Calculated properties

AM05 gives platinum at the copper position (4-fold site) in Cu4SnAs10 (R3m) (sublattice concentration 1/8) (remark: doubtful: it includes the strain energy of another functional's geometry) an energy of substitution of 0.20 eV.